{"compound": "CoFe2Pt3Rh2", "space_group": "Pmm2", "method": "PBE", "DOS near EF (about ±0.4 eV) [states/eV per atom]": 1.000, "spin polarization ratio near the Fermi energy [%]": -9.30, "maximum spin magnetic moment on a single atom [Bohr magnetons]": 3.083}
{"compound": "HfSi4Ti2Zr", "space_group": "Pm", "system": "1/1 superlattice", "method": "PBEsol", "DOS near EF (about ±0.4 eV) [states/eV per atom]": 0.362}
{"compound": "hcp columbium", "method": "LDA", "DOS near EF (about ±0.4 eV) [states/eV per atom]": 1.373}
{"compound": "Mo2N4TiZr", "space_group": "Pmm2", "system": "1/1 superlattice", "method": "LDA", "DOS near EF (about ±0.4 eV) [states/eV per atom]": 0.534}
{"compound": "AsNbPTa", "space_group": "Imm2", "system": "3/3 superlattice", "method": "RPBE", "DOS near EF (about ±0.4 eV) [states/eV per atom]": 0.268}
{"compound": "hcp Ir", "space_group": "P63/mmc", "method": "RPBE", "DOS near EF (about ±0.4 eV) [states/eV per atom]": 1.264}
{"compound": "Ba2Bi", "space_group": "I4/mmm", "method": "SCAN", "DOS near EF (about ±0.4 eV) [states/eV per atom]": 0.536}
{"compound": "BaAsP", "space_group": "P6/mmm", "system": "2 + 2 superlattice", "method": "PBE", "DOS near EF (about ±0.4 eV) [states/eV per atom]": 0.449}